[MACE-MPA-0 (machine-learned potential)] Au4Ba2Ga3Sn [P-4m2, #115], neutral vacancy on the Ba sublattice, 30-atom simulation cell, with respect to the elemental phases: energy of formation = 2.96 eV
[DFT-HSE06] PdZn3 [I4/mmm, #139], (100) surface plane, 9.2 Å thick: workfunction = 4.33 eV
[SevenNet-0 (machine-learned potential)] BaBiCaCdP [Cmc21, #36]: ΘD (elastic) = 132.2 K
[MS0] Al3NP2 [P3m1, #156], neutral P-on-Al antisite (site 2 of 6), 36-atom simulation cell, with respect to the elemental phases: energy of formation = 2.75 eV
[MACE-MPA-0 (machine-learned potential)] Al4As8Ga3In [Pm, #6], neutral vacancy on the As sublattice (site 6 of 8), 64-atom simulation cell, with respect to the elemental phases: energy of formation = 3.54 eV
[DFT-HSE06] LiGaO2 [I-42d]: formation energy per atom = -2.10 eV atom⁻¹
[DFT-r2SCAN] TiMn2Al [Fm-3m], (110) surface, 10.4 Å film (remark: doubtful): N(E) within ~0.2 eV of EF = 0.591 states/eV per atom, near-EF spin polarization = -19.43 %, maximum local spin moment = 3.521 Bohr magnetons
[r2SCAN+SOC] V8Ru [I4/mmm], (101) surface, 8.4 Å film: workfunction = 3.86 eV
[r2SCAN+rVV10] Pd7Cu4Ga [P-3m1], (10-10) surface, 11.0 Å film: workfunction = 4.80 eV
[DFT-HSE06] Ge3O8Sn [P2/m, #10], Cl dopant on an O site (site 3 of 4), 1 of 32 replaced (remark: doubtful: it includes the strain energy of another functional's geometry): ΔE_sub = 5.26 eV
[BEEF-vdW] Pd2Ni2SnGe [P-1]: computed electronic band gap = 0.00 eV
[DFT-PBEsol] AgAu2CaZn2 [P-3m1, #164]: N(E) within ~0.2 eV of EF = 0.332 states/eV per atom, Voigt–Reuss–Hill shear modulus = 29.15 GPa, Hill-averaged Young's modulus = 77.50 GPa, c11 = 156.1 GPa, c12 = 90.39 GPa, c13 = 53.20 GPa